Relaxed structures from a DFT study of these cases:
- the reaction C5H7O2* + H2O → Hacac + OH* at a full inhibitor layer of acetylacetone (enol) (bound by Hacac + OH* → C5H7O2* + H2O; 3.6 per nm²) on amorphous Al2O3 with 7.2 OH per nm²
- H2O adsorbed on a full inhibitor layer of acetylacetone (enol) (bound by Hacac + OH* → C5H7O2* + H2O; 3.6 per nm²) on amorphous Al2O3 with 7.2 OH per nm²

They can include metastable forms and reference structures, such as a clean host or a free molecule. Learned potentials proposed many of the starting structures, and made any amorphous part.

A slab (Al36C20H40O66), relaxed in r2SCAN+rVV10 with the first 52 atoms held:
162
Lattice="10.3634 0 0 -0.0736 10.699 0 0 0 30" pbc="T T F"
H 0.559 4.656 6
H 9.607 0.713 6.199
H 5.632 10.403 6.731
O 0.467 5.129 6.829
O 9.748 10.666 6.761
H 9.216 6.821 7.071
O 5.081 10.394 7.52
H 5.85 3.325 7.611
H 1.074 0.032 7.696
O 8.667 6.339 7.703
O 9.895 2.857 7.856
O 7.309 9.059 7.923
O 7.394 1.112 8.008
O 5.21 2.731 8.013
O 2.407 3.369 8.13
Al 9.449 4.684 8.081
Al 1.776 5.05 8.104
O 2.843 6.349 8.106
Al 8.641 10.293 8.097
O 1.708 0.529 8.281
Al 1.059 2.227 8.485
Al 5.694 1.061 8.626
O 7.882 4.029 8.639
O 9.609 8.793 8.656
Al 8.473 2.212 8.85
Al 5.698 9.097 8.78
Al 8.071 7.672 8.858
O 3.776 9.044 9.201
Al 3.864 3.176 9.336
O 0.419 4.942 9.326
O 9.387 0.712 9.424
Al 3.141 7.388 9.432
O 4.031 1.361 9.509
O 6.329 7.542 9.528
Al 2.936 10.63 9.5
O 5.972 10.427 9.972
Al 6.879 4.149 10.114
O 0.801 2.328 10.245
O 5.134 4.168 10.174
Al 10.305 8.272 10.16
O 1.593 7.613 10.329
O 9.011 7.104 10.36
O 7.605 2.534 10.503
O 2.728 4.054 10.619
Al 0.226 0.58 10.739
O 4.096 6.629 10.674
Al 0.954 4.024 10.781
O 1.936 10.629 10.955
O 7.274 5.504 11.122
Al 5.875 6.843 11.183
O 9.971 9.604 11.252
Al 4.009 4.947 11.604
Al 5.905 10.12 11.649
Al 8.881 5.948 11.723
O 10.03 4.581 11.923
Al 8.032 1.827 12.088
Al 2.004 7.265 12.06
O 9.724 1.278 12.217
O 6.417 8.444 12.208
O 2.478 5.644 12.54
O 4.41 10.495 12.535
O 6.869 0.595 12.581
O 5.235 5.969 12.605
O 0.283 7.417 12.632
O 4.554 3.526 12.723
Al 2.556 10.415 12.689
Al 10.101 9.121 12.892
O 2.74 8.551 13.033
O 7.72 3.165 13.181
O 2.365 1.381 13.387
O 8.628 5.937 13.589
O 0.84 10.244 13.577
Al 6.055 3.295 13.736
Al 0.324 1.228 13.762
Al 3.543 2.568 13.825
Al 9.582 4.323 13.798
Al 7.119 8.45 13.894
O 0.395 2.99 14.016
O 8.878 8.545 14.006
Al 5.409 0.205 14.055
Al 2.295 5.318 14.265
Al 5.171 6.101 14.302
Al 10.017 7.006 14.393
O 5.112 1.884 14.492
H 1.215 3.26 14.513
O 0.591 5.506 14.556
O 2.763 3.763 14.814
O 3.519 6.559 14.806
O 6.519 7.108 14.841
O 6.714 9.957 14.767
O 6.027 4.65 14.86
Al 2.919 8.297 14.861
O 9.353 1.103 15.031
O 3.959 9.892 14.983
O 1.055 8.098 15.139
O 8.697 4.141 15.426
Al 7.548 5.565 15.366
H 0.628 8.891 15.516
Al 8.02 10.662 15.799
H 4.018 10.051 15.948
O 9.033 6.696 16.065
Al 8.981 2.569 16.176
O 7.45 1.576 16.32
O 9.537 9.732 16.46
O 0.395 2.58 16.743
O 3.206 8.333 16.701
H 1.498 10.677 16.883
H 6.794 1.745 17.033
H 2.795 3.431 16.977
H 0.88 5.613 17.097
O 6.779 5.627 17.11
H 1.073 7.343 17.072
H 2.913 5.81 17.201
C 9.451 6.579 17.3
H 5.194 2.888 17.422
O 7.166 9.946 17.426
H 4.62 5.992 17.482
C 0.536 6.542 17.565
C 9.952 10.126 17.619
H 2.8 1.843 17.705
C 2.446 2.868 17.848
C 3.519 7.776 17.801
C 1.048 10.275 17.792
C 0.96 2.869 17.856
C 3.635 6.285 17.855
O 4.001 10.653 17.892
H 4.904 1.463 17.968
O 8.517 3.049 17.995
H 1.51 9.308 17.989
O 5.513 2.235 18.057
C 7.275 5.955 18.225
C 8.595 6.388 18.365
H 1.344 0.234 18.63
H 0.747 6.506 18.631
C 7.723 10.111 18.552
C 9.095 10.367 18.68
H 2.868 3.257 18.774
H 3.524 5.908 18.872
C 3.722 8.549 18.943
C 3.835 9.967 18.924
C 0.254 3.121 19.03
C 9.218 3.134 19.042
H 5.819 4.918 19.394
C 6.417 5.828 19.444
H 9.018 6.444 19.358
H 5.733 6.682 19.47
H 9.513 10.627 19.643
H 6.167 9.227 19.695
H 6.375 0.277 19.843
C 6.877 10.049 19.78
H 3.77 8.047 19.902
H 0.799 3.273 19.952
H 4.235 0.977 20.198
H 7.412 3.209 20.175
C 3.708 10.686 20.252
C 8.485 3.226 20.352
H 7.013 5.842 20.354
H 2.716 0.115 20.469
H 7.477 9.945 20.683
H 8.764 4.133 20.893
H 8.762 2.379 20.985
H 4.141 10.117 21.075

A slab (Al36C20H40O66), relaxed in r2SCAN+rVV10 with the first 52 atoms held:
162
Lattice="10.3634 0 0 -0.0736 10.699 0 0 0 30" pbc="T T F"
H 0.559 4.656 6
H 9.607 0.713 6.199
H 5.632 10.403 6.731
O 0.467 5.129 6.829
O 9.748 10.666 6.761
H 9.216 6.821 7.071
O 5.081 10.394 7.52
H 5.85 3.325 7.611
H 1.074 0.032 7.696
O 8.667 6.339 7.703
O 9.895 2.857 7.856
O 7.309 9.059 7.923
O 7.394 1.112 8.008
O 5.21 2.731 8.013
O 2.407 3.369 8.13
Al 9.449 4.684 8.081
Al 1.776 5.05 8.104
O 2.843 6.349 8.106
Al 8.641 10.293 8.097
O 1.708 0.529 8.281
Al 1.059 2.227 8.485
Al 5.694 1.061 8.626
O 7.882 4.029 8.639
O 9.609 8.793 8.656
Al 8.473 2.212 8.85
Al 5.698 9.097 8.78
Al 8.071 7.672 8.858
O 3.776 9.044 9.201
Al 3.864 3.176 9.336
O 0.419 4.942 9.326
O 9.387 0.712 9.424
Al 3.141 7.388 9.432
O 4.031 1.361 9.509
O 6.329 7.542 9.528
Al 2.936 10.63 9.5
O 5.972 10.427 9.972
Al 6.879 4.149 10.114
O 0.801 2.328 10.245
O 5.134 4.168 10.174
Al 10.305 8.272 10.16
O 1.593 7.613 10.329
O 9.011 7.104 10.36
O 7.605 2.534 10.503
O 2.728 4.054 10.619
Al 0.226 0.58 10.739
O 4.096 6.629 10.674
Al 0.954 4.024 10.781
O 1.936 10.629 10.955
O 7.274 5.504 11.122
Al 5.875 6.843 11.183
O 9.971 9.604 11.252
Al 4.009 4.947 11.604
Al 5.905 10.12 11.649
Al 8.881 5.948 11.723
O 10.03 4.581 11.923
Al 8.032 1.827 12.088
Al 2.005 7.265 12.06
O 9.723 1.278 12.218
O 6.417 8.443 12.207
O 2.479 5.644 12.541
O 4.409 10.496 12.532
O 6.869 0.594 12.58
O 5.235 5.97 12.606
O 0.284 7.417 12.631
O 4.554 3.527 12.724
Al 2.556 10.415 12.689
Al 10.102 9.121 12.892
O 2.74 8.55 13.033
O 7.719 3.165 13.182
O 2.363 1.382 13.384
O 8.628 5.938 13.588
O 0.841 10.244 13.577
Al 6.055 3.294 13.738
Al 0.326 1.227 13.762
Al 3.541 2.569 13.823
Al 9.584 4.325 13.799
Al 7.119 8.449 13.892
O 0.394 2.99 14.018
O 8.877 8.545 14.003
Al 5.406 0.205 14.054
Al 2.295 5.318 14.266
Al 5.17 6.101 14.303
Al 10.016 7.007 14.391
O 5.108 1.884 14.491
H 1.214 3.26 14.514
O 0.591 5.506 14.553
O 2.762 3.762 14.814
O 3.519 6.56 14.809
O 6.52 7.107 14.841
O 6.711 9.954 14.764
O 6.026 4.649 14.864
Al 2.918 8.299 14.862
O 9.36 1.1 15.037
O 3.954 9.897 14.979
O 1.054 8.099 15.138
O 8.697 4.144 15.426
Al 7.548 5.567 15.367
H 0.625 8.889 15.519
Al 8.012 10.667 15.795
H 4.007 10.064 15.944
O 9.037 6.695 16.063
Al 8.975 2.57 16.172
O 7.434 1.588 16.285
O 9.521 9.724 16.463
O 3.202 8.342 16.699
O 0.385 2.593 16.751
H 1.482 10.689 16.883
H 6.771 1.764 16.99
H 2.779 3.438 16.987
H 0.89 5.587 17.07
O 6.783 5.64 17.113
H 1.09 7.316 17.059
H 2.924 5.827 17.23
C 9.466 6.561 17.293
H 5.176 2.922 17.353
O 7.151 9.978 17.427
H 4.633 6.021 17.493
C 0.552 6.513 17.548
C 9.939 10.129 17.616
H 2.784 1.867 17.753
C 3.523 7.8 17.805
C 1.035 10.274 17.787
H 4.881 1.503 17.913
C 0.94 2.887 17.867
C 2.426 2.895 17.869
C 3.649 6.311 17.874
O 3.985 10.682 17.863
O 5.488 2.276 17.998
O 8.496 3.028 17.99
H 1.499 9.305 17.966
C 7.288 5.96 18.227
C 8.616 6.367 18.362
H 1.335 0.221 18.633
H 0.769 6.468 18.612
C 7.71 10.147 18.551
C 9.085 10.388 18.677
H 2.842 3.306 18.788
H 3.55 5.943 18.894
C 3.726 8.587 18.938
C 3.826 10.006 18.903
C 0.225 3.136 19.037
C 9.19 3.126 19.041
H 5.816 4.957 19.406
C 6.432 5.855 19.449
H 9.046 6.408 19.352
H 5.765 6.722 19.474
H 9.506 10.655 19.636
H 6.155 9.282 19.707
H 6.359 0.335 19.825
C 6.863 10.107 19.78
H 3.78 8.096 19.902
H 0.764 3.299 19.961
C 3.769 0.04 20.222
H 4.204 1.037 20.152
H 7.377 3.273 20.158
C 8.445 3.194 20.346
H 2.703 0.15 20.448
H 7.033 5.862 20.356
H 7.462 10.018 20.685
H 8.637 2.278 20.912
H 8.792 4.028 20.959
H 4.146 10.188 21.048

A slab (Al36C20H38O65), relaxed in r2SCAN+rVV10 with the first 52 atoms held:
159
Lattice="10.3634 0 0 -0.0736 10.699 0 0 0 30" pbc="T T F"
H 0.559 4.656 6
H 9.607 0.713 6.199
H 5.632 10.403 6.731
O 0.467 5.129 6.829
O 9.748 10.666 6.761
H 9.216 6.821 7.071
O 5.081 10.394 7.52
H 5.85 3.325 7.611
H 1.074 0.032 7.696
O 8.667 6.339 7.703
O 9.895 2.857 7.856
O 7.309 9.059 7.923
O 7.394 1.112 8.008
O 5.21 2.731 8.013
O 2.407 3.369 8.13
Al 9.449 4.684 8.081
Al 1.776 5.05 8.104
O 2.843 6.349 8.106
Al 8.641 10.293 8.097
O 1.708 0.529 8.281
Al 1.059 2.227 8.485
Al 5.694 1.061 8.626
O 7.882 4.029 8.639
O 9.609 8.793 8.656
Al 8.473 2.212 8.85
Al 5.698 9.097 8.78
Al 8.071 7.672 8.858
O 3.776 9.044 9.201
Al 3.864 3.176 9.336
O 0.419 4.942 9.326
O 9.387 0.712 9.424
Al 3.141 7.388 9.432
O 4.031 1.361 9.509
O 6.329 7.542 9.528
Al 2.936 10.63 9.5
O 5.972 10.427 9.972
Al 6.879 4.149 10.114
O 0.801 2.328 10.245
O 5.134 4.168 10.174
Al 10.305 8.272 10.16
O 1.593 7.613 10.329
O 9.011 7.104 10.36
O 7.605 2.534 10.503
O 2.728 4.054 10.619
Al 0.226 0.58 10.739
O 4.096 6.629 10.674
Al 0.954 4.024 10.781
O 1.936 10.629 10.955
O 7.274 5.504 11.122
Al 5.875 6.843 11.183
O 9.971 9.604 11.252
Al 4.009 4.947 11.604
Al 8.88 5.949 11.718
Al 5.908 10.128 11.654
O 10.021 4.571 11.915
Al 8.034 1.828 12.086
Al 1.997 7.263 12.057
O 9.723 1.264 12.236
O 6.414 8.447 12.209
O 2.48 5.644 12.527
O 4.399 10.479 12.533
O 6.871 0.604 12.579
O 5.233 5.976 12.61
O 0.27 7.415 12.617
O 4.562 3.53 12.734
Al 2.544 10.401 12.692
Al 10.085 9.116 12.889
O 2.73 8.538 13.041
O 7.739 3.168 13.191
O 2.335 1.379 13.37
O 8.609 5.93 13.579
O 0.836 10.22 13.586
Al 0.335 1.202 13.779
Al 3.519 2.57 13.806
Al 6.063 3.263 13.767
Al 9.56 4.312 13.776
Al 7.108 8.45 13.896
O 8.864 8.535 13.999
Al 5.337 0.182 14.075
O 0.345 2.962 14.054
Al 2.289 5.316 14.247
Al 5.17 6.089 14.309
Al 10.003 6.996 14.371
O 5.059 1.866 14.482
H 1.184 3.255 14.513
O 0.582 5.498 14.489
O 2.721 3.754 14.788
O 3.512 6.55 14.813
O 6.657 9.947 14.765
O 6.04 4.643 14.87
O 6.52 7.103 14.85
Al 2.893 8.289 14.874
O 3.876 9.914 14.993
O 9.4 1.028 15.124
O 1.023 8.082 15.142
O 8.729 4.165 15.445
Al 7.56 5.568 15.356
H 0.626 8.884 15.514
Al 7.959 0.059 15.803
O 7.335 1.795 15.927
H 3.831 10.151 15.946
Al 9.029 2.567 16.119
O 9.1 6.659 16.056
H 6.616 1.983 16.536
O 9.148 9.656 16.638
O 0.452 2.657 16.707
O 3.101 8.33 16.705
H 0.902 5.128 16.844
H 1.292 6.826 16.819
H 2.82 3.478 16.979
O 6.854 5.675 17.127
C 9.615 6.305 17.207
H 3.159 5.806 17.313
C 0.705 6.082 17.342
O 6.812 10.52 17.399
H 4.82 6.256 17.552
H 0.827 8.501 17.736
O 3.556 0.062 17.804
H 2.913 1.957 17.844
C 0.996 2.836 17.846
C 3.473 7.866 17.833
C 2.474 2.965 17.878
C 3.808 6.412 17.935
C 9.45 9.716 17.886
H 1.119 10.209 17.855
O 8.522 2.677 17.956
C 7.448 5.841 18.229
C 0.487 9.401 18.236
C 8.824 6.067 18.313
H 0.992 6.011 18.389
C 7.251 10.461 18.588
H 2.815 3.461 18.788
C 3.54 8.693 18.948
C 3.396 10.108 18.859
C 8.567 10.107 18.884
C 9.224 2.811 19.016
C 0.246 2.899 19.029
H 3.77 6.064 18.967
H 9.317 5.943 19.267
H 0.636 9.304 19.309
H 5.763 0.928 19.427
H 5.918 4.947 19.427
C 6.637 5.763 19.486
H 6.071 6.694 19.585
C 6.377 0.07 19.698
H 5.631 9.916 19.821
H 3.656 8.237 19.923
H 8.907 10.11 19.91
H 0.758 3.039 19.971
C 3.151 0.159 20.142
H 7.414 3.018 20.139
H 2.073 0.345 20.165
H 3.643 1.13 20.151
C 8.475 2.856 20.317
H 7.271 5.651 20.363
H 6.895 0.247 20.639
H 8.597 1.901 20.835
H 8.87 3.632 20.973
H 3.344 10.295 21.038

A slab (Al36C15H32O64), relaxed in r2SCAN+rVV10 with the first 52 atoms held:
147
Lattice="10.3634 0 0 -0.0736 10.699 0 0 0 30" pbc="T T F"
H 0.559 4.656 6
H 9.607 0.713 6.199
H 5.632 10.403 6.731
O 0.467 5.129 6.829
O 9.748 10.666 6.761
H 9.216 6.821 7.071
O 5.081 10.394 7.52
H 5.85 3.325 7.611
H 1.074 0.032 7.696
O 8.667 6.339 7.703
O 9.895 2.857 7.856
O 7.309 9.059 7.923
O 7.394 1.112 8.008
O 5.21 2.731 8.013
O 2.407 3.369 8.13
Al 9.449 4.684 8.081
Al 1.776 5.05 8.104
O 2.843 6.349 8.106
Al 8.641 10.293 8.097
O 1.708 0.529 8.281
Al 1.059 2.227 8.485
Al 5.694 1.061 8.626
O 7.882 4.029 8.639
O 9.609 8.793 8.656
Al 8.473 2.212 8.85
Al 5.698 9.097 8.78
Al 8.071 7.672 8.858
O 3.776 9.044 9.201
Al 3.864 3.176 9.336
O 0.419 4.942 9.326
O 9.387 0.712 9.424
Al 3.141 7.388 9.432
O 4.031 1.361 9.509
O 6.329 7.542 9.528
Al 2.936 10.63 9.5
O 5.972 10.427 9.972
Al 6.879 4.149 10.114
O 0.801 2.328 10.245
O 5.134 4.168 10.174
Al 10.305 8.272 10.16
O 1.593 7.613 10.329
O 9.011 7.104 10.36
O 7.605 2.534 10.503
O 2.728 4.054 10.619
Al 0.226 0.58 10.739
O 4.096 6.629 10.674
Al 0.954 4.024 10.781
O 1.936 10.629 10.955
O 7.274 5.504 11.122
Al 5.875 6.843 11.183
O 9.971 9.604 11.252
Al 4.009 4.947 11.604
Al 8.886 5.937 11.681
Al 5.897 10.131 11.658
O 10.055 4.581 11.921
Al 8.011 1.821 12.092
Al 1.985 7.271 12.073
O 9.72 1.282 12.237
O 6.387 8.445 12.202
O 2.475 5.652 12.549
O 4.393 10.484 12.549
O 6.908 0.549 12.584
O 5.235 5.968 12.615
O 0.272 7.432 12.65
Al 2.535 10.4 12.708
O 4.535 3.553 12.765
Al 10.076 9.129 12.89
O 2.719 8.536 13.068
O 7.638 3.155 13.153
O 2.32 1.389 13.355
O 8.628 5.942 13.487
O 0.829 10.226 13.592
Al 0.327 1.208 13.781
Al 3.489 2.577 13.812
Al 6.025 3.263 13.803
Al 9.704 4.371 13.764
Al 7.081 8.503 13.882
O 8.831 8.572 13.975
Al 5.276 0.174 14.123
O 0.387 2.969 14.075
Al 2.288 5.347 14.28
Al 5.143 6.107 14.312
Al 9.966 7.059 14.435
O 5.017 1.87 14.498
H 1.245 3.246 14.531
O 0.579 5.549 14.545
O 2.7 3.767 14.799
O 3.506 6.57 14.844
O 6.51 7.115 14.8
O 6.606 9.954 14.816
O 6.06 4.683 14.917
Al 2.844 8.31 14.917
Al 7.647 5.611 15.025
O 3.78 9.964 14.999
O 9.381 1.042 15.121
O 0.988 8.079 15.21
O 8.733 4.186 15.309
H 0.598 8.841 15.664
Al 7.958 0.076 15.814
O 7.295 1.822 15.861
H 3.611 10.305 15.919
O 8.879 6.671 15.959
Al 8.955 2.614 16.051
H 6.6 2.004 16.499
H 9.407 6.069 16.5
O 9.118 9.603 16.623
O 3.06 8.332 16.735
O 0.306 2.661 16.789
H 2.644 3.97 16.99
H 5.304 6.832 17.369
O 3.203 0.283 17.485
O 6.902 10.693 17.458
H 3.775 6.007 17.649
C 0.745 3.424 17.71
H 2.614 2.461 17.834
O 8.296 3.101 17.784
H 0.241 7.729 17.76
C 3.71 8.145 17.816
H 1.136 9.228 17.776
C 2.22 3.48 17.872
C 9.39 9.469 17.87
C 4.404 6.826 17.995
C 0.271 8.723 18.21
C 8.884 3.907 18.584
C 10.254 4.156 18.555
C 3.319 10.457 18.6
C 7.381 10.602 18.633
H 2.522 3.993 18.784
C 3.751 9.113 18.805
C 8.609 9.998 18.896
H 4.708 6.664 19.029
H 7.251 5.168 19.078
H 0.324 4.812 19.297
H 0.412 8.637 19.285
H 6.251 1.44 19.449
C 8.006 4.572 19.6
C 6.628 0.461 19.747
C 3.137 0.604 19.832
H 3.66 1.557 19.753
H 4.113 8.828 19.785
H 2.067 0.828 19.869
H 8.948 9.901 19.916
H 5.691 10.514 19.907
H 7.47 3.81 20.17
H 8.564 5.214 20.278
H 7.194 0.54 20.674
H 3.421 0.103 20.757
